DFT results

r²SCAN run on zinc-blende Si0.5Ge0.5, H-P pair (H_i–P_Ge), an ordered alloy finished: E_bind (P_Ge⁺ + H_i⁻ -> (P_Ge-H_i)⁰, positive means attraction) = 0.80 eV
HSE06 run on β-Si3N4 (P63/m), C on N's site next to Ge on Si's site finished: E_bind (C_N⁺ + Ge_Si⁰ -> (C_N-Ge_Si)⁺, positive means attraction) = 0.30 eV, E_bind (C_N⁰ + Ge_Si⁰ -> (C_N-Ge_Si)⁰, positive means attraction) = 0.22 eV, E_bind (C_N⁻ + Ge_Si⁰ -> (C_N-Ge_Si)⁻, positive means attraction) = 0.23 eV
HSE06 run on MgO (Fm-3m), Ti on Mg's site next to interstitial H finished: E_bind (Ti_Mg²⁺ + H_i⁺ -> (Ti_Mg-H_i)³⁺, positive means attraction) = -0.71 eV, E_bind (Ti_Mg⁺ + H_i⁺ -> (Ti_Mg-H_i)²⁺, positive means attraction) = -0.34 eV, E_bind (Ti_Mg⁰ + H_i⁺ -> (Ti_Mg-H_i)⁺, positive means attraction) = 0.91 eV, E_bind (Ti_Mg⁺ + H_i⁻ -> (Ti_Mg-H_i)⁰, positive means attraction) = 1.59 eV, E_bind (Ti_Mg⁰ + H_i⁻ -> (Ti_Mg-H_i)⁻, positive means attraction) = 0.96 eV
HSE06 run on monoclinic gallium(III) oxide, Ga-Be pair (Ga_i–Be_Ga) (remark: Be_Ga–Ga_i(+2) has rearranged away from the named sites) finished: E_bind (Fermi level at the host's own trapped hole's level, positive means attraction) = 1.80 eV, E_bind (EF at midgap, positive means attraction) = 3.07 eV, E_bind (EF at the CBM, positive means attraction) = 1.84 eV, E_bind (neutral pair from neutral constituents, positive means attraction) = 4.82 eV
HSE06 run on cassiterite (stannic oxide), H-Ga pair (H_i–Ga_Sn) finished: E_bind (EF at the VBM, positive means attraction) = 0.02 eV, E_bind (EF at midgap, positive means attraction) = 0.80 eV, E_bind (EF at the CBM, positive means attraction) = 0.80 eV, E_bind (neutral pair from neutral constituents, positive means attraction) = 2.95 eV
HSE06 run on Si2N2O (Cmc21), O on N's site next to a vacancy of N (remark: v_N(0) can rearrange into a lower defect; v_N can rearrange into a lower defect) finished: E_bind (EF at midgap, positive means attraction) = 1.91 eV, E_bind (neutral pair from neutral constituents, positive means attraction) = 3.27 eV
HSE06 run on HfZrO4 (Pc), Ga on Hf's site next to Mg on Hf's site, an ordered alloy (remark: the host may rearrange around Ga_Hf–Mg_Hf(-1); the host may rearrange around Mg_Hf(0)) finished: E_bind (Ga_Hf⁻ + Mg_Hf⁰ -> (Ga_Hf-Mg_Hf)⁻, positive means attraction) = 0.66 eV
HSE06 run on monoclinic ZrO2 (P21/c), Si on Zr's site next to a vacancy of Zr (remark: the host may rearrange around Si_Zr–v_Zr(0); the host may rearrange around v_Zr(0); v_Zr can rearrange into a lower defect) finished: E_bind (Si_Zr⁰ + V_Zr⁰ -> (Si_Zr-V_Zr)⁰, positive means attraction) = 0.86 eV
HSE06 run on monoclinic hafnia (P2_1/c), F-N pair (F_i–N_O) (remark: N_O–F_i can rearrange into a lower defect; F_i can rearrange into a lower defect) finished: E_bind (EF at midgap, positive means attraction) = -0.12 eV, E_bind (EF at the CBM, positive means attraction) = -0.12 eV
HSE06 run on HfSiO4 (I41/amd), Al on Si's site next to N on O's site finished: E_bind (EF at midgap, positive means attraction) = -1.03 eV, E_bind (EF at the CBM, positive means attraction) = -1.03 eV, E_bind (neutral pair from neutral constituents, positive means attraction) = 1.21 eV
PBE0 run on C-type yttria, H-Al pair (H_i–Al_Y) finished: E_bind (Al_Y⁺ + H_i⁺ -> (Al_Y-H_i)²⁺, positive means attraction) = 0.38 eV, E_bind (Al_Y⁰ + H_i⁺ -> (Al_Y-H_i)⁺, positive means attraction) = 0.59 eV, E_bind (Al_Y⁰ + H_i⁻ -> (Al_Y-H_i)⁻, positive means attraction) = -0.09 eV
HSE06 run on diamond cubic Si (Fd-3m), Bi on Si's site next to interstitial H finished: E_bind (Bi_Si⁺ + H_i⁻ -> (Bi_Si-H_i)⁰, positive means attraction) = 1.28 eV